Relaxed structures from a DFT study of N on O's site near the interface of SiO2 on Si3N4

They can include metastable forms and reference structures, such as a clean host or a free molecule. Learned potentials proposed many of the starting structures, and made any amorphous part.

A periodic cell (H11N82O74Si97, charge +1, net moment 2 μB), relaxed in HSE06:
264
Lattice="11.3 0 0 0 11.3 0 0.0291 0.0511 25.4063" pbc="T T T"
O 6.311 10.142 0.158
Si 6.878 8.626 0.261
Si 3.215 9.726 0.315
O 10.508 10.586 0.316
O 8.998 5.9 0.37
N 1.8 6.477 0.352
N 10.72 7.87 0.447
Si 9.647 2.236 0.675
O 4.998 5.933 0.813
N 4.197 8.369 0.833
N 1.677 9.267 0.887
O 11.08 2.952 0.952
Si 1.155 2.032 1.06
Si 6.115 4.796 1.076
N 3.773 11.14 1.102
N 8.299 3.069 1.251
Si 3.479 3.833 1.333
Si 5.499 10.901 1.289
Si 10.018 6.608 1.401
N 6.254 1.032 1.613
O 2.55 2.551 1.697
N 5.088 3.514 1.734
N 9.273 0.865 1.847
N 6.642 7.97 1.859
Si 10.636 11.117 1.866
Si 7.767 1.578 2.044
N 11.217 5.52 2.005
Si 1.542 6.145 1.97
N 0.668 0.895 2.222
N 2.723 4.97 2.345
N 7.12 5.264 2.422
Si 5.038 8.416 2.388
Si 1.312 9.196 2.579
Si 5.518 2.152 2.721
Si 8.037 3.866 2.744
N 5.205 10.054 2.816
Si 7.406 6.899 2.938
N 9.156 7.065 2.933
H 10.276 9.056 2.924
N 10.986 9.775 2.858
Si 3.757 11.019 2.893
N 1.49 7.548 3.083
N 7.092 2.534 3.389
Si 10.988 4.635 3.447
H 3.698 6.832 3.478
N 2.382 10.188 3.519
N 4.308 1.266 3.639
N 9.472 3.892 3.704
N 4.449 7.466 3.708
H 9.697 1.491 3.833
Si 0.703 1.705 3.832
N 0.871 3.44 3.754
Si 2.386 4.243 3.852
N 10.455 1.331 4.477
Si 9.702 6.748 4.559
N 6.882 7.208 4.612
N 2.442 5.67 4.733
N 11.188 6 4.657
Si 1.379 6.927 4.724
N 1.948 1.146 4.908
N 3.425 3.519 5
Si 3.519 1.857 5.108
Si 1.891 10.717 5.104
H 7.393 2.378 5.191
Si 5.265 7.15 5.183
N 8.563 5.514 5.314
Si 9.043 3.869 5.393
N 0.326 10.402 5.68
Si 10.286 0.301 5.777
N 8.032 2.646 5.949
N 9.278 7.786 5.87
Si 3.31 4.977 5.97
N 4.876 5.638 6.046
Si 7.823 6.849 6.01
N 1.874 7.704 6.207
N 3.078 10.143 6.238
H 10.896 4.913 6.263
N 8.916 10.683 6.271
H 5.551 10.659 6.442
N 5.091 8.26 6.539
N 10.176 4.274 6.598
N 4.177 1.531 6.682
Si 3.374 8.523 6.786
Si 9.306 9.104 6.917
Si 4.278 11.132 6.98
N 10.733 0.86 7.301
N 2.277 5.175 7.368
N 7.003 6.549 7.445
Si 0.36 10.648 7.383
Si 5.789 5.258 7.467
Si 7.446 2.473 7.557
N 6.058 3.535 7.657
Si 1.842 6.804 7.739
N 7.698 9.159 7.739
Si 7.971 10.9 7.751
N 6.782 0.866 7.92
Si 6.325 8.14 7.872
N 10.759 9.298 7.956
N 1.629 0.227 8.14
Si 4.659 2.542 8.09
N 0.555 3.187 8.223
Si 10.229 3.812 8.253
N 3.186 7.692 8.314
Si 0.524 1.511 8.398
N 8.916 2.727 8.489
Si 1.945 4.076 8.626
N 4.205 10.846 8.703
N 3.239 3.079 8.87
N 4.898 5.534 8.873
N 0.595 6.964 8.93
Si 5.649 0.372 9.245
N 8.876 11.175 9.18
Si 0.245 8.615 9.302
Si 2.584 10.981 9.437
Si 4.297 7.018 9.452
N 5.616 8.15 9.471
Si 9.403 1.471 9.581
N 10.197 4.909 9.551
H 5.26 4.98 9.64
N 5.077 1.863 9.705
N 1.689 9.556 9.857
N 11.088 1.303 9.956
H 9.347 4.9 10.096
N 1.688 4.827 10.157
Si 0.242 5.763 10.193
N 6.466 10.649 10.289
Si 3.549 2.303 10.419
N 2.396 1.002 10.664
Si 8.048 11.188 10.677
N 10.902 8.689 10.884
Si 5.867 9.144 10.854
N 8.435 1.587 10.97
N 3.845 6.497 11.032
H 8.791 7.057 11.022
Si 0.64 0.87 11.369
Si 2.911 5.025 11.35
Si 1.171 9.218 11.462
N 3.659 3.484 11.704
N 11.157 6.262 11.823
Si 9.961 7.551 11.761
O 7.056 8.751 11.917
N 4.47 9.17 11.911
N 8.702 10.77 12.226
Si 3.758 7.639 12.322
N 0.943 10.685 12.26
N 2.03 8.018 12.389
Si 9.074 1.183 12.489
N 10.781 1.603 12.58
O 2.212 5.42 12.77
O 5.596 4.742 12.938
Si 1.139 6.624 12.928
Si 7.441 9.943 13.003
N 6.087 11.062 13.023
Si 4.519 3.539 13.257
N 9.598 8.171 13.31
Si 4.613 10.241 13.315
H 10.182 8.972 13.528
O 3.262 11.117 13.503
O 5.394 2.238 13.58
O 8.026 1.65 13.658
N 4.646 7.054 13.752
Si 1.701 10.75 13.786
Si 6 5.964 13.921
O 7.445 6.756 13.893
Si 6.499 1.147 13.951
Si 0.112 1.888 14.124
O 1.179 3.087 14.189
O 0.821 6.894 14.502
Si 8.406 7.942 14.52
O 0.928 0.576 14.603
O 3.586 3.744 14.606
N 7.568 9.445 14.647
O 1.502 9.429 14.658
N 4.849 9.546 14.893
O 10.241 2.147 15.178
Si 4.508 7.921 15.245
O 6.186 5.167 15.33
Si 2.236 3.289 15.417
Si 1.517 8.03 15.45
O 6.387 0.53 15.46
Si 6.283 10.192 15.63
O 3.035 7.636 15.818
O 9.123 7.765 15.95
O 2.439 1.873 16.231
O 5.615 7.398 16.333
O 1.506 4.346 16.456
Si 6.332 5.978 16.719
Si 10.241 1.962 16.778
O 10.5 5.799 16.837
O 0.809 8.255 16.871
O 8.785 1.432 17.15
Si 9.303 6.803 17.235
O 6.152 9.953 17.237
O 0.113 0.976 17.251
O 7.822 6.125 17.33
Si 1.712 0.898 17.359
Si 0.183 4.645 17.394
O 10.529 3.358 17.497
O 1.978 10.576 17.466
O 5.494 5.127 17.77
Si 1.212 9.267 18.086
O 4.705 2.741 18.336
O 7.294 3.188 18.446
Si 7.991 1.733 18.512
Si 5.838 10.739 18.627
O 6.852 0.657 18.725
O 2.281 1.562 18.724
Si 5.833 3.847 18.69
O 9.666 7.529 18.651
O 11.091 9.719 18.725
O 4.387 0.132 18.782
O 0.57 5.047 18.894
Si 3.843 1.62 19.124
O 2.083 8.418 19.183
Si 9.985 8.859 19.541
O 9.046 1.507 19.708
O 8.569 9.582 19.792
O 6.042 9.803 19.941
N 5.86 4.651 20.184
O 3.812 6.589 20.217
Si 0.734 4.97 20.492
Si 2.478 7.489 20.468
O 3.941 2.119 20.657
O 1.859 3.835 20.739
O 1.288 6.452 20.896
Si 7.374 9.846 20.866
O 10.623 8.761 21.045
Si 4.837 5.663 21.084
Si 8.959 0.997 21.237
O 10.659 4.544 21.296
Si 3.156 3.25 21.497
O 7.656 11.335 21.494
O 10.225 0.067 21.62
O 2.84 8.47 21.719
O 8.964 2.407 22.039
O 4.051 4.528 21.95
O 5.721 6.631 22.012
O 7.288 8.733 22.044
Si 10.829 9.966 22.136
O 1.099 10.283 22.405
Si 10.041 3.551 22.456
O 2.674 2.471 22.808
Si 6.802 7.426 22.885
O 11.285 2.691 23.01
Si 2.171 9.215 22.97
O 8.065 6.477 23.277
O 10.115 9.45 23.494
Si 1.416 2.946 23.667
O 9.326 4.324 23.699
O 1.464 4.624 23.751
O 1.264 8.151 23.803
O 3.682 6.55 24.024
O 3.214 9.817 24.074
Si 8.323 5.359 24.429
N 6.124 7.787 24.424
Si 2.546 5.507 24.585
H 9.574 1.77 24.722
O 1.512 1.904 24.912
O 6.916 4.762 25.027
Si 4.71 7.171 25.146
Si 9.96 9.264 25.08
O 3.36 4.243 25.196
Si 1.075 7.992 25.389
O 8.451 8.889 25.395

A periodic cell (H22N163O149Si194, charge +1), relaxed in HSE06:
528
Lattice="11.3 11.3 0 -11.3 11.3 0 0.0291 0.0511 25.4063" pbc="T T T"
O -4.995 10.141 0.143
O 6.304 10.151 0.134
Si 6.872 8.633 0.232
Si -4.432 8.621 0.253
Si -8.073 9.719 0.313
Si 3.224 9.746 0.317
O -0.802 10.587 0.319
O 10.512 10.595 0.317
O -2.293 17.218 0.337
N 1.79 17.771 0.348
O -2.279 5.908 0.363
N 1.809 6.499 0.362
N -0.574 7.874 0.443
N -0.58 19.176 0.433
Si -1.66 2.252 0.675
Si -1.663 13.56 0.696
O 5.006 5.929 0.776
N -7.1 8.359 0.82
N 4.203 8.378 0.802
O 5.011 17.207 0.782
O -0.196 2.935 0.881
N 1.687 9.284 0.889
O -0.215 14.256 0.948
N 1.684 20.565 0.876
Si 1.183 2.031 1.018
N -7.518 11.141 1.088
N 3.79 11.156 1.098
Si 1.156 13.333 1.063
Si -5.165 16.103 1.076
Si 6.148 16.089 1.076
N -2.98 3.102 1.295
Si 3.486 3.85 1.33
Si -5.786 10.91 1.286
Si 5.521 10.916 1.288
N -2.998 14.403 1.29
Si 3.489 15.136 1.328
Si -1.282 6.62 1.417
Si -1.292 17.92 1.403
N -5.03 12.341 1.616
N 6.285 12.338 1.627
O 2.562 13.847 1.676
O -8.735 13.859 1.674
N -6.205 14.821 1.715
N 5.1 14.811 1.722
N -4.67 7.962 1.836
N 6.631 7.965 1.815
N -2.033 12.178 1.822
N 9.28 12.179 1.815
Si -0.676 11.134 1.879
Si 10.639 11.14 1.874
N -0.084 5.513 2.007
Si 1.533 6.147 1.982
N -0.1 16.812 2.002
Si 1.524 17.434 1.97
Si -3.523 12.903 2.073
Si 7.792 12.903 2.077
N 0.698 0.896 2.183
N 0.682 12.187 2.212
N 2.728 4.979 2.344
N 2.719 16.266 2.338
N -4.176 5.282 2.425
Si -6.263 8.417 2.382
Si 5.04 8.42 2.371
N -4.184 16.589 2.421
Si 1.311 9.205 2.585
Si 1.31 20.494 2.573
Si -5.78 13.461 2.717
Si 5.533 13.459 2.726
Si -3.25 3.897 2.806
N -6.091 10.058 2.802
N 5.215 10.057 2.8
Si -3.264 15.198 2.802
N -0.306 21.084 2.846
N -2.145 7.107 2.902
N -0.312 9.781 2.852
Si -7.54 11.022 2.885
Si 3.768 11.026 2.891
Si -3.904 18.228 2.948
N -2.151 18.412 2.891
H -1.023 20.375 2.945
Si -3.901 6.919 2.956
H -1.022 9.065 2.953
N 1.478 7.554 3.09
N 1.473 18.845 3.077
N -4.224 13.852 3.407
N 7.091 13.851 3.412
Si -0.31 4.622 3.463
H 3.625 6.894 3.465
N -8.913 10.184 3.51
N 2.394 10.19 3.518
Si -0.322 15.918 3.455
H 3.618 18.194 3.47
N -6.989 12.571 3.628
N 4.319 12.57 3.637
N 0.885 3.425 3.733
N -1.797 3.848 3.744
N -6.898 7.487 3.691
N 4.409 7.488 3.682
N 0.875 14.724 3.736
N -1.811 15.148 3.738
Si 0.722 1.693 3.807
Si 2.387 4.242 3.849
Si 0.711 12.992 3.827
Si 2.379 15.538 3.847
H -1.553 1.877 4.091
H -1.567 13.178 4.102
N -0.822 1.27 4.427
N -0.834 12.576 4.442
Si -1.644 6.713 4.537
Si -1.649 18.017 4.528
N -0.135 5.998 4.649
N -4.478 7.37 4.579
N 6.822 7.383 4.575
N -0.143 17.296 4.639
N 2.415 5.665 4.738
Si 1.347 6.92 4.735
N 2.41 16.964 4.73
Si 1.339 18.216 4.722
N -9.336 12.438 4.892
N 1.963 12.44 4.901
N 3.436 3.523 4.993
N 3.426 14.823 4.995
N -2.862 5.549 5.111
Si -9.408 10.715 5.096
Si 1.898 10.716 5.103
Si -7.773 13.16 5.103
Si 3.527 13.161 5.106
N -2.869 16.857 5.104
Si -6.061 7.198 5.158
Si 5.241 7.206 5.158
H -3.89 13.762 5.197
H 7.427 13.754 5.204
Si -2.265 4.018 5.462
Si -2.277 15.323 5.454
N 0.328 10.405 5.669
N 0.326 21.709 5.673
N -2.04 7.771 5.847
Si -1.018 11.598 5.771
Si 10.287 11.608 5.771
N -2.039 19.077 5.841
Si -3.518 6.841 5.92
Si -3.518 18.149 5.918
Si 3.312 4.984 5.963
N 4.868 5.665 6.023
N -3.246 14.013 5.956
N 8.07 14.004 5.963
Si 3.302 16.286 5.96
N 4.864 16.958 6.018
N 1.866 7.689 6.226
N -8.236 10.138 6.24
N 3.071 10.136 6.246
N 1.851 18.993 6.211
N -2.382 10.673 6.267
N 8.922 10.681 6.271
H -0.457 5.008 6.379
H -5.758 10.662 6.435
H 5.555 10.664 6.425
H -0.463 16.305 6.366
N -6.244 8.266 6.551
N 5.064 8.27 6.559
N -1.128 4.305 6.664
N -7.131 12.83 6.687
N 4.178 12.827 6.684
N -1.137 15.606 6.653
Si -7.952 8.517 6.793
Si 3.358 8.518 6.81
Si -2.012 9.077 6.891
Si -2.009 20.383 6.888
Si -7.032 11.127 6.976
Si 4.282 11.125 6.971
N -0.569 0.852 7.311
N -0.574 12.141 7.309
N 2.293 5.159 7.38
N -4.303 6.548 7.393
Si 0.35 10.63 7.375
N 2.276 16.468 7.371
Si -5.509 16.57 7.436
Si 5.789 16.565 7.429
N -4.298 17.852 7.395
Si 0.35 21.936 7.379
Si -3.837 13.785 7.546
Si 7.47 13.785 7.553
N -3.615 9.156 7.73
N 7.691 9.159 7.733
Si -3.328 10.89 7.736
Si 7.979 10.892 7.743
N -5.241 14.84 7.653
N 6.064 14.837 7.651
Si 1.823 18.091 7.741
Si 1.844 6.781 7.752
Si -4.98 8.128 7.842
Si 6.327 8.132 7.853
N -0.545 9.275 7.947
N -4.511 12.165 7.913
N 6.795 12.165 7.922
N -0.548 20.582 7.952
N -9.674 11.503 8.146
N 1.626 11.502 8.136
Si -6.623 13.841 8.091
Si 4.677 13.841 8.085
Si -1.051 15.089 8.24
N 0.591 3.155 8.282
Si -1.044 3.792 8.252
N 3.177 7.68 8.342
N 0.583 14.452 8.263
N 3.157 18.991 8.324
Si 0.53 1.491 8.409
Si 0.528 12.789 8.399
N -2.371 2.712 8.509
N -2.377 14.009 8.498
Si 1.965 4.059 8.64
Si 1.954 15.359 8.624
N -7.096 10.842 8.704
N 4.214 10.837 8.699
N 4.898 16.837 8.844
N 4.913 5.538 8.863
N 0.593 6.941 8.944
N -8.028 14.383 8.896
N 3.265 14.384 8.875
N 0.578 18.25 8.944
N -2.429 11.154 9.175
N 8.874 11.154 9.186
Si -5.642 11.664 9.232
Si 5.661 11.663 9.239
Si 0.241 8.595 9.292
Si 0.225 19.901 9.305
Si -8.716 10.965 9.437
Si 2.59 10.966 9.424
Si 4.292 18.311 9.431
Si 4.311 7.01 9.459
N -5.688 8.14 9.454
N 5.627 8.142 9.475
N -1.069 4.852 9.6
Si -1.898 12.75 9.568
Si 9.405 12.751 9.578
N -1.083 16.15 9.586
H -6.009 16.274 9.613
H 5.271 16.282 9.605
N -6.203 13.152 9.714
N 5.089 13.151 9.706
N 1.692 9.543 9.86
N 1.674 20.847 9.872
N -0.216 1.26 9.968
N -0.218 12.559 9.955
H -1.914 4.825 10.15
H -1.937 16.134 10.122
N 1.726 4.833 10.175
Si 0.257 5.735 10.207
N 1.7 16.125 10.158
Si 0.24 17.035 10.198
N -4.838 10.639 10.291
N 6.463 10.642 10.309
Si -7.729 13.591 10.424
Si 3.559 13.593 10.408
Si -3.253 11.17 10.662
Si 8.052 11.171 10.676
N -8.895 12.293 10.676
N 2.402 12.291 10.659
Si -5.436 9.129 10.831
N -0.392 8.672 10.885
Si 5.876 9.128 10.856
N -0.412 19.97 10.904
H -2.495 7.027 11.03
N -2.868 12.866 10.965
N 8.436 12.867 10.974
N 3.855 17.789 11.023
H -2.516 18.321 11.048
N 3.893 6.487 11.068
Si 0.647 12.153 11.349
Si 2.921 16.319 11.338
Si 0.647 0.854 11.367
Si 2.939 5.022 11.365
Si 1.173 9.206 11.456
Si 1.16 20.505 11.467
N -7.609 14.777 11.729
N 3.663 14.776 11.702
N -0.126 6.246 11.844
Si -1.323 7.529 11.76
N -0.139 17.542 11.84
Si -1.343 18.818 11.777
O -4.255 8.731 11.909
O 7.052 8.732 11.944
N -6.831 9.161 11.904
N 4.487 9.156 11.944
N -2.599 10.749 12.22
N 8.705 10.754 12.238
Si -7.541 7.628 12.307
Si 3.763 7.635 12.347
N -10.363 10.673 12.273
N 0.944 10.674 12.26
N 2.038 8.013 12.4
N 2.032 19.312 12.402
Si -2.225 12.461 12.473
Si 9.078 12.47 12.484
N -0.52 1.59 12.59
N -0.521 12.885 12.571
O 2.241 5.42 12.793
O 2.231 16.716 12.769
Si 1.154 6.616 12.937
O 5.609 16.035 12.93
Si 1.149 17.909 12.926
Si -3.864 9.924 12.982
Si 7.441 9.939 13.008
N -5.215 11.046 13.026
N 6.092 11.064 13.043
O -5.696 16.019 13.11
Si 4.519 14.842 13.243
N -1.687 8.162 13.308
Si -6.692 10.227 13.303
Si 4.615 10.252 13.322
Si -6.792 14.806 13.29
N -1.735 19.413 13.346
H -1.139 8.995 13.491
O -8.042 11.102 13.516
O 3.263 11.125 13.506
O -5.912 13.511 13.618
O 5.39 13.543 13.59
H -1.152 20.217 13.56
N -6.644 7.045 13.743
O -3.269 12.93 13.657
O 8.035 12.954 13.656
N 4.615 7.07 13.846
Si -9.606 10.739 13.79
Si 1.7 10.757 13.776
Si -5.288 5.959 13.907
O -3.84 6.744 13.882
Si -4.793 12.421 13.949
Si 6.507 12.462 13.946
Si 0.1 1.878 14.129
Si 5.924 5.958 14.081
Si 0.115 13.188 14.098
O -3.911 18.007 14.1
O 1.148 3.098 14.207
O 1.181 14.389 14.161
O 0.84 6.889 14.518
Si -2.885 7.933 14.504
O 0.823 18.176 14.505
O 3.575 3.708 14.642
N -3.73 9.429 14.631
O -10.364 11.877 14.615
O 0.93 11.883 14.604
O 3.584 15.066 14.598
Si -2.919 19.241 14.57
O 1.507 9.439 14.657
N 7.558 9.449 14.663
O 1.482 20.727 14.677
N -6.454 9.537 14.888
N 4.841 9.59 14.929
O -1.064 2.137 15.196
Si -6.789 7.909 15.23
O -1.054 13.468 15.159
O -5.098 5.167 15.321
Si 4.462 7.99 15.307
Si 2.206 3.292 15.426
Si 2.229 14.608 15.389
Si 1.519 19.316 15.444
Si 1.49 8.052 15.458
O -4.898 11.81 15.467
O 6.405 11.865 15.467
Si -5.01 10.167 15.608
Si 6.293 10.234 15.64
O -5.296 16.524 15.579
O 3.039 18.929 15.81
O 3.002 7.69 15.899
O -2.186 7.762 15.948
O -2.225 19.097 16.024
O 2.455 13.201 16.212
O -5.682 7.398 16.324
O -8.915 13.183 16.261
O 1.452 15.64 16.433
O 1.529 4.386 16.46
O 5.539 7.513 16.483
Si -4.972 5.977 16.709
Si -1.055 13.277 16.749
Si -1.073 1.983 16.794
O -0.814 5.797 16.839
O 0.745 8.301 16.861
O -0.856 17.105 16.855
Si -5.001 17.448 16.859
O 0.814 19.523 16.877
O -2.497 12.683 17.12
Si -2.008 6.808 17.234
O -5.129 9.925 17.225
O 8.739 12.863 17.177
O 0.055 0.938 17.27
O -3.485 6.126 17.34
O 6.196 10.015 17.255
Si 1.731 12.24 17.344
O 0.131 12.335 17.253
Si -2.004 18.138 17.296
Si 0.202 4.675 17.395
O 1.955 10.614 17.446
Si -9.645 12.172 17.35
Si 0.145 15.945 17.384
O -0.699 3.356 17.519
O -9.335 10.562 17.453
O -0.849 14.681 17.483
O -3.524 17.492 17.46
O 5.476 16.436 17.751
O -5.87 16.559 18.048
Si 1.145 9.333 18.058
Si 1.227 20.538 18.085
O -6.62 14.013 18.246
O 4.724 14.095 18.389
O -3.968 14.429 18.443
Si -3.266 12.935 18.491
O -1.638 7.544 18.646
Si -5.466 10.702 18.602
Si 5.865 10.802 18.639
Si 7.99 13.121 18.574
O 7.306 14.587 18.608
Si -5.433 14.988 18.626
O -0.279 9.783 18.691
O -6.92 11.409 18.726
O -4.479 11.953 18.7
O -9.053 12.831 18.723
O 2.301 12.897 18.708
Si 5.824 15.228 18.747
O -1.62 18.83 18.71
O -0.183 21.005 18.733
O 4.399 11.468 18.773
O 6.848 12.042 18.761
O 0.598 5.108 18.884
O 0.551 16.331 18.88
Si -7.492 12.871 19.079
Si 3.857 12.954 19.138
O 1.999 8.509 19.183
O 2.117 19.702 19.174
Si -1.339 8.883 19.53
N -5.461 16.39 19.566
Si -1.291 20.178 19.574
O -2.244 12.744 19.698
O 9.082 12.833 19.72
O -2.763 9.587 19.788
O 8.598 9.618 19.791
O -5.282 9.806 19.939
O 6.074 9.858 19.947
O 3.781 6.751 20.095
O 5.749 15.936 20.187
O 3.839 17.866 20.213
Si 0.762 5.017 20.481
Si 2.424 7.596 20.453
Si 0.731 16.257 20.48
Si 2.505 18.767 20.464
O -7.323 13.431 20.579
O 1.931 3.911 20.692
O 3.928 13.415 20.68
O 1.842 15.112 20.716
Si 4.863 5.841 20.85
O 1.302 6.501 20.896
Si -3.95 9.835 20.875
Si 7.409 9.887 20.874
O 1.301 17.736 20.869
O -0.678 8.786 21.022
Si 4.839 16.917 21.09
O -0.655 20.071 21.067
O -0.597 4.567 21.28
Si -2.353 12.283 21.253
Si 9.014 12.32 21.252
O -0.652 15.844 21.275
Si 3.24 3.315 21.41
O -3.671 11.334 21.488
O 7.702 11.368 21.508
Si 3.131 14.546 21.512
O 4.279 4.549 21.625
O -1.096 11.365 21.646
O 10.276 11.381 21.608
O 2.839 8.527 21.712
O 2.858 19.749 21.712
O 5.827 6.644 21.833
O -2.267 2.428 22.05
O -5.51 6.54 21.986
O -4.035 8.71 22.028
O 7.319 8.76 22.032
O -2.355 13.724 21.992
O 3.989 15.844 21.963
Si -0.478 9.963 22.152
Si -0.433 21.281 22.155
O -10.157 10.282 22.393
O 1.088 10.3 22.404
Si -1.264 14.855 22.446
Si -1.188 3.572 22.464
Si 6.824 7.439 22.848
O 2.646 13.76 22.809
O -8.489 13.925 22.78
O 0.09 2.719 22.949
Si -4.487 7.392 22.889
Si -9.105 9.198 22.972
Si 2.17 9.253 22.987
O -0.027 13.986 22.989
O -3.241 17.763 23.239
O -3.205 6.472 23.273
O -1.185 9.432 23.497
O -1.161 20.778 23.499
Si 1.505 3.007 23.642
O -1.907 4.35 23.693
O 1.494 4.686 23.702
Si 1.395 14.242 23.678
O -1.986 15.63 23.67
O 1.448 15.919 23.748
O 1.283 8.168 23.808
O 1.271 19.446 23.794
O 3.692 6.555 23.992
O 3.673 17.844 24.016
O -8.064 9.807 24.065
O 3.216 9.861 24.071
Si -2.942 5.358 24.435
N -5.183 7.777 24.402
N 6.115 7.796 24.366
Si -2.977 16.666 24.422
Si 2.547 5.546 24.595
Si 2.536 16.802 24.586
H -1.753 13.134 24.727
H 9.519 13.128 24.708
O 1.596 1.947 24.864
O 1.489 13.192 24.907
O -4.351 4.753 25.015
O -4.38 16.064 25.01
Si -6.591 7.157 25.142
Si 4.717 7.177 25.127
Si -1.345 9.264 25.095
Si -1.336 20.577 25.088
O 3.338 4.261 25.189
O 3.349 15.535 25.187
O 8.443 8.892 25.336
Si 1.08 8.012 25.4
O -2.859 8.879 25.366
Si 1.075 19.291 25.387
